{"formula": "*CH3CHC(O)CHCCHCHCH → *CH3CHC(O)CHCCHCHC + *H over Ru(0001)", "xc": "RPBE//rev-vdW-DF2", "activation barrier from the adsorbed reactant [eV]": 0.29}
{"formula": "clean (100)-oriented TiN surface", "case": "reaction butanal → C4H8O* (in which its C bonds to the surface's N), 1.16 nm² cell, gas at 10 Pa", "xc": "transition-state theory on optB88-vdW//r2SCAN+rVV10", "remark": "r2SCAN+rVV10 missed its lab check on sticking probabilities; the path was followed in a higher electronic state; the product can fall back, so it assumes a further step that takes 1 s; with estimated vibrations", "log10 of the net rate per site in s⁻¹, ignoring competing reactions (150 °C)": -3.4, "log10 of the net rate per site in s⁻¹, ignoring competing reactions (250 °C)": -4.1, "log10 of the net rate per site in s⁻¹, ignoring competing reactions (350 °C)": -5.6, "log10 of the net rate per site in s⁻¹, ignoring competing reactions (450 °C)": -6.8}
{"formula": "α-cristobalite SiO2(101) with 4.9 single silanols per nm²", "case": "surface O atom (bonded to Si, and to Hf of the adsorbate; 0.3 Å below the adsorbate-free surface's top heavy atom) beside the adsorbed product of the step O-Hf(C5H5)(NMe2)2* + H → O-Hf(C5H5)(NMe2)* + HNMe2 (earlier: HfCp(NMe2)3 binds at O-H and loses NMe2 as HNMe2), coverage 0.61 per nm²", "xc": "r2SCAN on r2SCAN+rVV10 geometries", "remark": "the product may have lower forms", "Bader charge of O (ground state) [e]": -1.48, "Bader charge of O (with the core hole, counting its charge) [e]": -0.84}
{"formula": "graphene with an adsorbed Au_6 cluster", "case": "lowest form found, unreacted with the surface", "xc": "rev-vdW-DF2", "remark": "the same calculation in r2SCAN+rVV10 missed its lab check", "binding energy per atom against isolated adatoms (positive if bound) [eV]": 1.74, "energy per atom relative to the bulk metal [eV]": 1.25, "binding energy per atom against free atoms (positive if bound) [eV]": 2.12, "energy to split into adsorbed clusters of 4 and 2 atoms [eV]": 2.14, "energy to split into adsorbed clusters of 3 and 3 atoms [eV]": 3.43}
{"formula": "diamond cubic Si", "sg": "Fd-3m", "case": "interstitial B, in the growth that favours it most, with chemical potentials relative to the elements of -0.06 eV for B", "xc": "r2SCAN with HSE06 band edges", "remark": "a lower state may be missing; not checked against measurements", "formation energy with Fermi level at valence band top (charge 0) [eV]": 3.92, "formation energy with Fermi level at valence band top (charge -1) [eV]": 4.87}
{"formula": "gaseous IrH2", "case": "name: iridium dihydride", "xc": "ωB97X-D3(BJ)", "Ir-H distance (center to ligand) [Å]": 1.543, "H-Ir-H angle [degrees]": 90}
{"formula": "pristine m-HfO2(001)", "case": "ordered monolayer of the alcohol C18H38O (R-OH → RO* + H*, R = octadecyl, H* on a surface anion), 3.79 molecules per nm², 1 per cell", "xc": "rev-vdW-DF2", "remark": "this kind of calculation missed its lab check; such tilts were far too large", "tilt of the tails from the surface normal [degrees]": 49}
{"formula": "LaMgGa", "sg": "P-62m, hexagonal", "case": "r2SCAN structure", "xc": "LAK", "mean Fermi velocity [×10⁵ m/s]": 3.16}
{"formula": "bare Mo(110)", "case": "Cl atom (in ClMo; bonded to Mo) of reacted MoCl5 (split into ClMo (on Mo) and 4 × Cl (on Mo)), coverage 0.89 per nm²", "xc": "RPBE ΔSCF on r2SCAN+rVV10 geometries", "remark": "its lab check passed, but had no case like this; other products may be lower; a charge-transfer final state, so the main line may lie higher", "core-level Cl 2p3/2 binding energy (from the Fermi level, calibrated to one measured line) [eV]": 197.96}
{"formula": "Cu", "sg": "Fm-3m, cubic", "case": "interstitial Cl at the dislocation whose line lies at 60° to its 1/2⟨110⟩ Burgers vector, Burgers vector 1/2⟨110⟩, line along ⟨110⟩, glide plane (111), one defect per 7.6 Å of line", "xc": "DFT (PBEsol)", "distance from Cl to its nearest atom (at the core) [Å]": 2.23, "Löwdin charge of Cl (at the core) [e]": -0.36, "distance of its best site from the core's centre [Å]": 1.4, "excess Voronoi volume of its best site in the clean core [%]": 2.9}
{"formula": "Heusler AgAuZn2", "xc": "r2SCAN + SOC", "remark": "not checked against measurements", "ballistic conductance per area (across the (001) plane) [×10¹⁵ S/m²]": 0.864, "ballistic conductance per area (across the (110) plane) [×10¹⁵ S/m²]": 0.851, "ballistic conductance per area (across the (111) plane) [×10¹⁵ S/m²]": 0.880, "ballistic conductance per area (mean over all planes) [×10¹⁵ S/m²]": 0.864}
{"formula": "the aqueous half-reaction [VO(OH)(H2O)4]⁺ + e⁻ ⇌ [V(OH)3(H2O)3]", "xc": "PBE0-D3(BJ)/SMD//B3LYP-D4 with no outer waters and a literature proton hydration energy", "remark": "the same calculation in ωB97M-V/SMD missed its lab check; the method's mean absolute error on like measurements is 0.38 V", "standard reduction potential vs SHE [V]": -0.04}
{"formula": "dissociation of GeH2(NH2) into GeH(NH2) and H in the gas phase", "xc": "r2SCAN-D4//ωB97X-D3(BJ)", "remark": "not checked against measurements", "bond dissociation energy at 0 K [eV]": 1.83}
{"formula": "CaF2", "sg": "Fm-3m", "case": "Na migration by the interstitial mechanism, path: the lowest for long-range travel, charge +1", "xc": "DFT (PBEsol)", "remark": "not checked against measurements", "migration barrier [eV]": 2.40, "migration volume (positive if pressure raises the barrier) [Å³]": 9.7, "slope of the migration barrier with tensile biaxial strain in the (001) plane (minimum over orientations) [meV/%]": -80, "slope of the migration barrier with tensile biaxial strain in the (001) plane (maximum over orientations) [meV/%]": -73, "slope of the migration barrier with tensile strain under uniaxial stress along [110] (minimum over orientations) [meV/%]": -54, "slope of the migration barrier with tensile strain under uniaxial stress along [110] (maximum over orientations) [meV/%]": 16}
{"formula": "monoclinic HfO2, space group P21/c, doped with indium (6.25% of cation sites) and containing 1.56% compensating oxygen vacancies", "case": "stress-free, one quasi-random Hf30In2O63 cell", "xc": "r2SCAN+rVV10", "monoclinic angle [degrees]": 99.2, "volume per cation site [Å³]": 34.41}
{"formula": "aqueous equilibrium [BaCl(H2O)7]⁺ + H2O ⇌ [BaCl(OH)(H2O)7] + H⁺", "xc": "ωB97M-V/SMD//B3LYP-D4 with no outer waters and a literature proton hydration energy", "remark": "this method missed its lab check; the method's mean absolute error on like measurements is 4.1 log units", "pKa at 25 °C": 16.0, "standard Gibbs energy of reaction at 25 °C [kJ/mol]": 91.2}
{"formula": "aqueous cleavage of the Si-N bond of Si(OH)3-NHSiH3 (a cluster model of silicon nitride) by water (helped by acetic acid)", "case": "3 further explicit waters, etchant at 1 mol/L, associative path", "xc": "r2SCAN-D4/SMD//B3LYP-D4", "remark": "this method missed its lab check; in ωB97M-V/SMD it lies below a neighboring minimum, so is no barrier from that side", "Gibbs energy of the second transition state relative to the separated reactants (H transfer, 25 °C) [kJ/mol]": 9.8}
{"formula": "process C6F12O(g) + e⁻ → CF3CF2C(O)C(CF3)2⁺(g, rearranged) + F(g) + 2e⁻", "case": "parent molecule: perfluoro(2-methyl-3-pentanone)", "xc": "r2SCAN-D4//ωB97X-D3(BJ)", "thermochemical threshold energy at 0 K [eV]": 12.41}
{"formula": "gaseous Te(SiMe3)⁻", "case": "anion of: (trimethylsilyl)tellurium", "xc": "ωB97M-V//ωB97X-D3(BJ)", "ground-state spin multiplicity": 1}
{"formula": "amorphous Si3N4 film surface with NH2 and NH site densities of 4.3 and 4.3 nm⁻², respectively", "case": "reaction N-H* + Ru(tmm)(CO)3 → N-Ru(CO)3(tmm·H)* (Ru(tmm)(CO)3 = tricarbonyl(trimethylenemethane)ruthenium) at a full inhibitor layer of trichloro(propyl)silane (bound by Si(nPr)Cl3 + H* → SiC3H7Cl2* + HCl; 2.6 per nm²), 1.16 nm² cell", "xc": "rev-vdW-DF2//r2SCAN+rVV10", "remark": "not checked against measurements; its edge-sharing tetrahedra may be unusually reactive; one patch of a glass that a learned potential made; the slab has a lower form", "reaction energy (from the separated reactants to the adsorbed products) [eV]": 2.28}
{"formula": "ionizing collision of an electron with a free AsOCl2 molecule producing AsCl2 + O⁺ + 2e", "xc": "CCSD(T)//ωB97X-D3(BJ)", "remark": "not checked against measurements", "thermochemical threshold energy at 0 K [eV]": 16.81}
{"formula": "bare monoclinic WO3(001)", "case": "ordered monolayer of the thiol C18H38S (R-SH → RS* + H*, R = octadecyl, H* on a surface anion), 3.69 molecules per nm², 2 per cell", "xc": "BEEF-vdW on rev-vdW-DF2 geometries", "remark": "not checked against measurements; protons moved, so the layer isn't quite the equation's product", "reaction energy per molecule (from the uncoated surface and the gas, negative if favourable) [eV]": -1.72}
{"formula": "amorphous In-Ga-Zn-O (In:Ga:Zn = 5:1:3)", "case": "Zn atom (bonded to 5 O; 3.70 Å from the defect) at interstitial H (charge -1; as H on metal; nearest metals In at 1.8 Å, Zn at 1.9 Å, In at 2.7 Å, Zn at 2.8 Å and Zn at 3.6 Å)", "xc": "LAK on r2SCAN geometries", "remark": "such values missed their lab check; a learned potential made the glass; usually not the lowest form at this charge", "quadrupole coupling C_Q of ⁶⁷Zn [MHz]": 19.8}
{"formula": "unsupported (110) slab of rutile SnO2 (space group P42/mnm) containing 4 cation layers", "case": "at -2% biaxial strain, bare", "xc": "one-shot HSE06 on r2SCAN+rVV10 orbitals and geometries", "remark": "not checked against measurements; the k-mesh can miss a band edge", "ionisation energy (mean of both faces) [eV]": 8.91}